Simulation summary

Cu6MnO8 in #225 by r²SCAN+U → nearest neighbours (Cu–O) 1.89 Å, nearest neighbours (Mn–O) 2.21 Å
K4WO5 in #2 by r2SCAN → nearest neighbours (W–O) 1.83 Å, nearest neighbours (K–O) 2.54 Å
FeCoIr2 in #123 by r2SCAN → nearest neighbours (Co–Ir) 2.61 Å, nearest neighbours (Fe–Ir) 2.61 Å
ErMo(CN)8·4H2O in P4/nmm by r²SCAN+rVV10 → nearest neighbours (O–H) 0.98 Å, nearest neighbours (C–N) 1.16 Å, nearest neighbours (Mo–C) 2.14 Å, nearest neighbours (Er–O) 2.33 Å
ZrRu6Ga5 in Cmmm by r2SCAN → nearest neighbours (Ru–Ga) 2.56 Å, nearest neighbours (Zr–Ru) 2.70 Å
MgPt2Zn3 in #191 by r2SCAN → nearest neighbours (Pt–Zn) 2.49 Å, nearest neighbours (Mg–Pt) 2.95 Å
CaScPt2Zn2 in #164 by r2SCAN → nearest neighbours (Pt–Zn) 2.51 Å, nearest neighbours (Sc–Pt) 2.89 Å, nearest neighbours (Ca–Zn) 3.23 Å
C8H12Cl4N4S2Zn in P-1 by r²SCAN+rVV10 → nearest neighbours (N–H) 1.02 Å, nearest neighbours (C–H) 1.09 Å, nearest neighbours (C–N) 1.32 Å, nearest neighbours (C–C) 1.35 Å, nearest neighbours (C–S) 1.72 Å, nearest neighbours (H–Cl) 2.17 Å
Y5NiBi2 in #62 by r²SCAN+rVV10 → nearest neighbours (Y–Ni) 2.71 Å, nearest neighbours (Y–Bi) 3.14 Å
Hf6RhSe2 in #189 by r2SCAN → nearest neighbours (Hf–Rh) 2.61 Å, nearest neighbours (Hf–Se) 2.85 Å
MgGa2Se4 in #111 by r²SCAN+rVV10 → nearest neighbours (Ga–Se) 2.43 Å, nearest neighbours (Mg–Se) 2.55 Å
Nb3Zn2N in #213 by r2SCAN → nearest neighbours (Nb–N) 2.18 Å, nearest neighbours (Zn–Zn) 2.58 Å
Ca2SiTe4 in Pnma by r²SCAN+rVV10 → nearest neighbours (Si–Te) 2.50 Å, nearest neighbours (Ca–Te) 3.11 Å
Sc2SnP in #166 by r2SCAN → nearest neighbours (Sc–P) 2.59 Å, nearest neighbours (Sc–Sn) 3.07 Å
Sr8Bi3AsI4 in #166 by r²SCAN+rVV10 → nearest neighbours (Sr–As) 3.14 Å, nearest neighbours (Sr–Bi) 3.25 Å, nearest neighbours (Sr–I) 3.54 Å
LaYbOs2Si2 in #99 by r2SCAN → nearest neighbours (Os–Si) 2.42 Å, nearest neighbours (Yb–Os) 2.98 Å, nearest neighbours (La–Os) 3.12 Å